First-principles data

r2SCAN on r2SCAN+rVV10 geometries gives the adsorbed product of the step O-H* + O-Hf(MeCp)2(OMe)* → (O)2Hf(MeCp)2* + MeOH (earlier: Hf(MeCp)2Me(OMe) binds at O-H and loses Me as CH4) on OH-terminated amorphous SiO2 (4.1 OH nm⁻²) (surface coverage 0.69 nm⁻²) (remark: one small patch, and a learned potential made the glass; the surface is metastable, as it has a lower form; the product may have lower forms) a shift of the vacuum level by the adsorbate (relative to the adsorbate-free surface) of -0.78 eV.